Computed values

monoclinic RuVCl6 (C2) was studied in r²SCAN+U+rVV10 (remark: the magnetic order is undecided), where its magnetic moment equals 0.0 μB/atom. Within PBE, rhombohedral AgRuF6 (R-3) is found to have a magnetic moment of 0.0 μB/atom. cubic YAuIn (F-43m) was studied in r2SCAN, where its magnetic moment equals 0.0 μB/atom. tetragonal Ta2WCu2Si2 (I4/mmm) was studied in PBE, where its magnetic moment equals 0.0 μB/atom. Within r²SCAN+U, hexagonal barium manganite (BaMnO3) (P63cm) is found to have a magnetic moment of 0.0 μB/atom. monoclinic NdPbSb3 (C2/m) was studied in r²SCAN+rVV10 (remark: 4f moments left out), where its magnetic moment equals 0.0 μB/atom. akatoreite (Mn9Al2Si8O24(OH)8) was studied in r²SCAN+U+rVV10 (remark: the magnetic order is undecided), where its magnetic moment equals 0.1 μB/atom. Within r²SCAN+rVV10, monoclinic CsCr3As3 (P21/m) is found to have a magnetic moment of 0.3 μB/atom. monoclinic KMg(CO3)(HCO3)·H2O (P21/c) was studied in PBE0, where its magnetic moment equals 0.0 μB/atom. Within PBE, orthorhombic CrO2Cl2 (Fmm2) is found to have a magnetic moment of 0.0 μB/atom. Within r2SCAN, cubic GdRh2Zn (Fm-3m) is found to have a magnetic moment of 1.8 μB/atom. SrMnO2 (P2/m) was studied in r²SCAN+U, where its magnetic moment equals 0.0 μB/atom. Within r2SCAN, monoclinic K2Be5P4 (Cm) is found to have a magnetic moment of 0.0 μB/atom. rhombohedral NaGeCl3 (R3c) was studied in r²SCAN+rVV10, where its magnetic moment equals 0.0 μB/atom. monoclinic Sc7Mg3Zr2Si8 (P2/m) was studied in r2SCAN, where its magnetic moment equals 0.0 μB/atom. Within r2SCAN, cubic K2CuFeF6 (Fm-3m) is found to have a magnetic moment of 0.0 μB/atom. monoclinic K3Na4Fe2S6 (C2/m) was studied in r2SCAN, where its magnetic moment equals 0.0 μB/atom. trigonal titanium oxyfluoride (TiOF2) (P3121) was studied in r²SCAN+rVV10, where its magnetic moment equals 0.0 μB/atom. monoclinic VMnB2 (Cc) was studied in r2SCAN, where its magnetic moment equals 0.5 μB/atom. Within r²SCAN+U+rVV10, tetragonal Rb2WCl6 (I4/mmm) is found to have a magnetic moment of 0.0 μB/atom. Within PBE, tetragonal LaPtAlO (P4/nmm) is found to have a magnetic moment of 0.0 μB/atom. hexagonal barium hexafluorosilicate (BaSiF6) (P63mc) was studied in r2SCAN, where its magnetic moment equals 0.0 μB/atom. Within r2SCAN, tetragonal Ca3Lu2C7 (I4/mmm) is found to have a magnetic moment of 0.0 μB/atom. Within r2SCAN, cubic CuSeS (P213) is found to have a magnetic moment of 0.0 μB/atom. triclinic Na2LiNi3O6 (P-1) was studied in r²SCAN+U, where its magnetic moment equals 0.0 μB/atom. Within r²SCANh, monoclinic barium bismuthate (C2/m) is found to have a magnetic moment of 0.0 μB/atom. trigonal GeAs4Te7 (P-3m1) was studied in optB86b-vdW, where its magnetic moment equals 0.0 μB/atom. monoclinic In2ZrI6 (P21/c) was studied in r2SCAN, where its magnetic moment equals 0.0 μB/atom. Within r²SCAN+rVV10, cubic TaIrSi (F-43m) is found to have a magnetic moment of 0.0 μB/atom. Within PBE, tetragonal CrPd7C (I4mm) is found to have a magnetic moment of 0.4 μB/atom. β-magnesium pyrophosphate was studied in PBE, where its magnetic moment equals 0.0 μB/atom. Within r2SCAN, hexagonal Na3Cu7S7 (P-6m2) is found to have a magnetic moment of 0.0 μB/atom.